With vdW-DF-cx, we obtain for Al₂AgLiS₄ (space group #82) a ΔHf of -1.19 eV/atom.